Within r2SCAN, PdCo8 (I4/mmm) (+2% biaxial strain in the (001) plane) (remark: without LO-TO splitting) is found to have a highest phonon wavenumber at q = 0 (without LO–TO splitting) of 256 cm⁻¹.

Within PBEsol, BAl3AsSb3 (R3m) (remark: without LO-TO splitting) is found to have a highest phonon wavenumber at q = 0 (without LO–TO splitting) of 544 cm⁻¹.

ordered In0.2Ga0.4Al0.4As (R3m, rhombohedral) was studied in r2SCAN (remark: without LO-TO splitting), where its highest phonon wavenumber at q = 0 (without LO–TO splitting) equals 378 cm⁻¹.

ordered Cd0.25Hg0.25Zn0.5Te (P3m1, trigonal) was studied in PET-OMAD-S+D3(BJ) (machine-learned potential) (remark: without LO-TO splitting), where its highest phonon wavenumber at q = 0 (without LO–TO splitting) equals 196 cm⁻¹.

K2AuBr2Cl2 (Cmmm, orthorhombic) was studied in PET-OMAD-S (machine-learned potential) (remark: without LO-TO splitting), where its highest phonon wavenumber at q = 0 (without LO–TO splitting) equals 273 cm⁻¹.

Within PET-OMat-S (machine-learned potential), Cr3Si-type Nb3Rh (-1% axial strain in the [110] direction) (remark: without LO-TO splitting) is found to have a highest phonon wavenumber at q = 0 (without LO–TO splitting) of 296 cm⁻¹.

Pb2MgS3 (P-3m1, trigonal) was studied in r2SCAN (remark: without LO-TO splitting), where its highest phonon wavenumber at q = 0 (without LO–TO splitting) equals 285 cm⁻¹.

Within HISS, MoPt2 (Immm) (-0.8% biaxial strain in the (100) plane) (remark: without LO-TO splitting) is found to have a highest phonon wavenumber at q = 0 (without LO–TO splitting) of 201 cm⁻¹.

W5Mo3 (Pm) was studied in MACE-MPA-0 (machine-learned potential) (remark: without LO-TO splitting), where its highest phonon wavenumber at q = 0 (without LO–TO splitting) equals 206 cm⁻¹.

SrZrP2O8 (C2/m) was studied in PBEsol (remark: without LO-TO splitting), where its highest phonon wavenumber at q = 0 (without LO–TO splitting) equals 1181 cm⁻¹.

KNa2CuO2 (I4/mmm, tetragonal) was studied in PBEsol (remark: without LO-TO splitting), where its highest phonon wavenumber at q = 0 (without LO–TO splitting) equals 627 cm⁻¹.

Within SOGGA, chalcopyrite ZnSiN2 (remark: without LO-TO splitting) is found to have a highest phonon wavenumber at q = 0 (without LO–TO splitting) of 890 cm⁻¹.

Within PBEsol, Ta5V (P4/mmm, tetragonal) (+1.5% axial strain in the [110] direction) (remark: without LO-TO splitting) is found to have a highest phonon wavenumber at q = 0 (without LO–TO splitting) of 209 cm⁻¹.

Within PET-OMAD-S (machine-learned potential), Cs3K2AgSb2 (R-3m, rhombohedral) (-3% biaxial strain parallel to (0001)) (remark: without LO-TO splitting) is found to have a highest phonon wavenumber at q = 0 (without LO–TO splitting) of 173 cm⁻¹.

cubic antiperovskite Ni3InC was studied in SevenNet-l3i5 (machine-learned potential) (remark: without LO-TO splitting), where its highest phonon wavenumber at q = 0 (without LO–TO splitting) equals 494 cm⁻¹.

Bi2O2Se (I4/mmm, tetragonal) (sheared by +2.4% between the [100] and [001] axes) was studied in PBEsol (remark: without LO-TO splitting), where its highest phonon wavenumber at q = 0 (without LO–TO splitting) equals 434 cm⁻¹.

Ba2Ca2As2O (I4/mmm, tetragonal) was studied in SOGGA (remark: without LO-TO splitting), where its highest phonon wavenumber at q = 0 (without LO–TO splitting) equals 336 cm⁻¹.

La2AgP2O (C2/m, monoclinic) was studied in PBEsol (remark: without LO-TO splitting), where its highest phonon wavenumber at q = 0 (without LO–TO splitting) equals 442 cm⁻¹.

Within HSE06+D3(BJ), ZrSn2S3Se3 (P3m1) (-0.5% biaxial strain in the (0001) plane) (remark: without LO-TO splitting) is found to have a highest phonon wavenumber at q = 0 (without LO–TO splitting) of 352 cm⁻¹.

LaPtSn (P-6m2, hexagonal) was studied in HSE06 (remark: without LO-TO splitting), where its highest phonon wavenumber at q = 0 (without LO–TO splitting) equals 176 cm⁻¹.

Within SevenNet-0 (machine-learned potential), HfZr2Ni (P4/mmm, tetragonal) (lattice fixed to that of HfZr2Pd) (remark: without LO-TO splitting) is found to have a highest phonon wavenumber at q = 0 (without LO–TO splitting) of 141 cm⁻¹.

ordered Mg0.5Hg0.5S (R-3m, rhombohedral) was studied in N12 (remark: without LO-TO splitting), where its highest phonon wavenumber at q = 0 (without LO–TO splitting) equals 381 cm⁻¹.

As measured, NaF2H (R-3m) has a highest zone-centre phonon of 1500 cm⁻¹ (A2u, HF2 asymmetric stretch, broad band, vibrational and neutron spectroscopy). Within PBEsol, NaF2H (P63/mmc, hexagonal) (remark: without LO-TO splitting) is found to have a highest phonon wavenumber at q = 0 (without LO–TO splitting) of 2256 cm⁻¹.

ZrMoN (P4/nmm, tetragonal) (under an applied pressure of 8 GPa) was studied in HSE06 (remark: without LO-TO splitting), where its highest phonon wavenumber at q = 0 (without LO–TO splitting) equals 599 cm⁻¹.